Calculated properties

1. MnAuTe2 in P21/m: HSE computed energy gap 0.00 eV
2. TlSrSeBr in R3m, rhombohedral: r2SCAN+rVV10 computed smallest direct band-gap energy E_g,dir 2.78 eV, computed E_g^SOC 2.60 eV
3. Ba2PuSbO6 in I4/m: r²SCAN magnitude of m_s(Pu) with SOC 4.18 μB, net spin moment with SOC 4.86 μB per formula unit
4. Rh3Zn2Si2 in R-3m, rhombohedral: r²SCAN L* value 79, a* value -6, b* (CIELAB color) 6, C* 9
5. Au4GaSn in Cmc21: r²SCAN L* value 91, a* value -1, b* (CIELAB color) 3, C* 3
6. VNi7Sb2As2 in I4/mmm, tetragonal: r²SCAN magnitude of the Sb quadrupole coupling constant 61.4 MHz, highest Sb NQR frequency 18.4 MHz, V_zz at the As nucleus -7.46 ×10²¹ V/m², η_Q(As) 0.00, magnitude of the As quadrupole coupling constant 56.1 MHz, highest As NQR frequency 28.0 MHz
7. Cs2NpO2Cl4 in C2/m: r2SCAN+U first-neighbor distance r(Np–O) 1.76 Å, first-neighbor distance r(Np–Cl) 2.67 Å, first-neighbor distance r(Cs–O) 3.37 Å
8. TlLuSe2 in R-3m, rhombohedral: r2SCAN+rVV10 bulk elastic modulus 48 GPa
9. TlPbO(AsO4) in C2/c: r²SCAN electron effective mass m* 1.80 m0
10. Zr3NiPt2Zn2Al in Amm2: r²SCAN imaginary part of the dielectric constant due to interband transitions at 0.5 eV 75, imaginary part of the dielectric constant due to interband transitions at 0.75 eV 41, imaginary part of the dielectric constant due to interband transitions at 1 eV 27, imaginary part of the dielectric constant due to interband transitions at 1.25 eV 24, imaginary part of the dielectric constant due to interband transitions at 1.5 eV 28, imaginary part of the dielectric constant due to interband transitions at 2 eV 28
11. Zr2Co2Ir in Immm: r²SCAN zirconium 4d occupation number per atom 3.1, E_F-referenced center of mass of the occupied Zr 4d partial DOS -2.59 eV, cobalt 3d occupation number per atom 7.9, E_F-referenced center of mass of the occupied Co 3d partial DOS -2.01 eV, iridium 5d occupation number per atom 8.0, E_F-referenced center of mass of the occupied Ir 5d partial DOS -3.27 eV
12. ScCu2As2 in P-3m1: r²SCAN bulk elastic modulus 102 GPa
13. Ba3Zn2In2Sn4 in P-3m1: r²SCAN Ba 5d partial density of states at the Fermi level per eV per Ba atom 0.13, Zn 3d partial density of states at the Fermi level per eV per Zn atom 0.001, In 5s partial density of states at the Fermi level per eV per In atom 0.050, In 5p partial density of states at the Fermi level per eV per In atom 0.042, Sn 5s partial density of states at the Fermi level per eV per Sn atom 0.005, Sn 5p partial density of states at the Fermi level per eV per Sn atom 0.084
14. V6MoRh in Cmmm, orthorhombic: r²SCAN (remark: metallic, and in good metals electrons carry most of the heat) electronic part of the thermal conductivity at room temperature derived from the electrical resistivity via the W–F law 45 W/(m·K), Pugh's ratio B/G 3.22, v_l 6.37 km s⁻¹, transverse speed of sound 2.98 km s⁻¹, average elastic wave velocity v_m 3.36 km s⁻¹, Debye temp. 420 K, minimum lattice thermal conductivity κ_min 1.2 W/(m·K)
15. Nb3P6TeO24 in R3: r²SCAN first-neighbor distance r(P–O) 1.51 Å, first-neighbor distance r(Nb–O) 1.94 Å, first-neighbor distance r(Te–O) 2.07 Å
16. Na3Fe2Se4 in Pnma: r2SCAN shifted to the HSE06 gap RI (long-wavelength limit) 2.36, electronic part of the relative permittivity (ε_el) 5.58, index of refraction at 589 nm 2.70, zero-frequency electronic birefringence Δn(0) 0.275, refractive-index anisotropy at 589 nm 0.495, direct absorption edge (α = 1 μm⁻¹) 2.37 eV
17. Fe4O2(O3)(AsO4)3(O2)2 in Cmm2, orthorhombic: r2SCAN+U shifted to the HSE06 gap direct absorption edge (α = 1 μm⁻¹) 3.11 eV, computed absorption onset energy minus bandgap 0.35 eV, direct absorption edge (α = 10 μm⁻¹) 4.46 eV, direct optical absorption coefficient α at λ = 589 nm 0.00 per μm, photovoltaic efficiency limit of a 0.5 μm film from direct optical transitions 3.1 %
18. Ba7PSe5 in Cmcm, orthorhombic: r2SCAN+rVV10 computed energy gap 0.00 eV
19. AgCu3O4 in P4_2/m, tetragonal: r2SCAN+U cell volume per atom 10.9 A^3/atom
20. Nb3Rh2Ir in P4/mmm, tetragonal: r²SCAN V_zz at the Rh nucleus 4.27 ×10²¹ V/m², η_Q(Rh) 0.00
21. Sr2GdOsO6 in C2/m: r²SCAN convex hull distance ΔE_hull 6 meV/atom, E_coh 5.97 eV/atom, density 7.28 g/cm3, DFT+SOC formation energy -2.699 eV/atom
22. La5Zn4In in P4/mmm, tetragonal: r²SCAN first-neighbor distance r(La–Zn) 3.24 Å, first-neighbor distance r(La–In) 3.44 Å
23. CoGa2Br6Cl2 in C2/m: r2SCAN+U+rVV10 band center ε_4p − E_VBM of occupied Br states -1.47 eV, chlorine 3p occupation number per atom 5.4, band center ε_3p − E_VBM of occupied Cl states -2.33 eV
24. CuGa2Al6 in Immm: r²SCAN aluminum 3p occupation number per atom 2.0, E_F-referenced center of mass of the occupied Al 3p partial DOS -4.33 eV